First-principles data

Within PBE, NiFe (#99) (-1% biaxial strain in the (001) plane) is found to have a magnetic moment per atom of 1.58 μB per atom. In experiments on unstrained Fe0.5Ni0.5 (alloy, Fm-3m), the saturation moment per atom is 1.56 μB (single crystal, 300 K, disordered, volume magnetization).
Within PET-MAD-S 1.6 (machine-learned potential), SnSiGe₂ (#122) (-2% biaxial strain in the (001) plane) is found to have a lowest q = 0 optical phonon frequency ν_opt (minus sign if imaginary) of 70.14 cm^-1.
Al₃In (#221) (+1.5% biaxial strain in the (111) plane, other dimensions held) was studied in LDA, where its average DOS within approximately ±0.2 eV of the Fermi level equals 0.456 states/eV per atom, its ⟨v_F⟩ equals 12.06 10⁵ m/s and its direction-averaged in-plane stress σ_ip (positive for tension) equals 2.024 GPa.
Ni₃Ag₃Sn₂ (#99) was studied in PBEsol, where its formation energy per atom equals -0.05 eV/atom.
HfSiO₄ (#113) (on the lattice of HfTiO4) was studied in r2SCAN, where its directional harmonic mean hole mass ⟨1/m_h*⟩⁻¹ equals 2.502 mₑ.
SnGeO₄ (#31) (+0.5% uniaxial strain along [100]) was studied in PBE, where its directional harmonic mean hole mass ⟨1/m_h*⟩⁻¹ equals 1.506 mₑ, its strain energy per atom equals 0.256 meV atom⁻¹ and its uniaxial normal stress (compression negative) equals 1.547 GPa.
Cd2BiCl (R3m) was studied in PBE (remark: doubtful), where its average volume per atom equals 36.6 A^3/atom.
ScInAlN₃ (#156) (+1.5% uniaxial strain along [11-20]) was studied in MACE-MPA-0 (machine-learned potential), where its average volume per atom equals 11.1 A^3/atom.
IrNi3 (Pmm2) was studied in BLYP, where its magnetic moment per atom equals 0.58 μB per atom.
ZrV₅CN₅ (#156) (+2% biaxial strain in the (0001) plane, other dimensions held) was studied in PBEsol, where its average DOS within approximately ±0.4 eV of the Fermi level equals 0.500 states/eV per atom, its strain energy per atom equals 15.69 meV atom⁻¹ and its direction-averaged in-plane stress σ_ip (positive for tension) equals 13.56 GPa.
Within HSE06@PBE, K₂PdH₄ (#139) is found to have a calculated E_g (direct) of 3.983 eV.
ScAlN₂ (#8) was studied in PW91, where its calculated band gap equals 2.65 eV.
Li₄TiH₄ (#87) was studied in PBEsol, where its magnetic moment per atom equals 0.28 μB per atom.
Within PBE, W₆ZnSiSe₆ (#174) (at 6 GPa) is found to have a lattice constant a of 7.892 Å, a cell parameter along the c axis of 4.565 Å, a density ρ of 11.27 g cm⁻³, a mean nearest-neighbour (NN) spacing of 2.628 Å, a distance from zinc to the closest atom in its first coordination shell of 2.951 Å and a maximum first-shell Zn–neighbour separation r_max of 3.141 Å.
HfGeTi2O8 (Pmm2) (-2% biaxial strain in the (001) plane) was studied in rVV10, where its average volume per atom equals 11.3 A^3/atom.
Within PBEsol, epsilon-Bi₂O₃ (+1% biaxial strain in the (100) plane) is found to have a strain energy per atom of 0.805 meV atom⁻¹ and a direction-averaged in-plane stress σ_ip (positive for tension) of 0.890 GPa.